monoclinic RbCoMnSe$_3$ (#11) was studied in DFT-r2SCAN, where its mean Bader charge (Rb) equals 0.82 e, its mean Bader charge (Co) equals 0.71 e, its mean Bader charge (Mn) equals 1.18 e and its mean Bader charge (Se) equals -0.91 e.